DFT results

Q: What does r²SCAN give for the TaAg₂Al₅ (001) surface [Pmma, #51] (slab: large)?
A: The ΔE_F* (r2SCAN) is 0.00 eV.

Q: What does the study of doping limits (r²SCAN, against HSE06's band edges) give for Sr4Zr4O11 [Pm]?
A: The n-type doping limit below the conduction band minimum is 0.09 eV and the EF − EV at the p-type doping limit is 0.20 eV.

Q: What does r²SCAN+rVV10 give for the (2-10) surface of Zn4In3GaAs4Te4 [P1]?
A: The surface energy γ is 0.56 J/m^2.

Q: What does r²SCAN+rVV10 give for the GaAlTe₂ (0001) surface [R3m, #160]?
A: The surface energy γ is 0.13 J/m^2.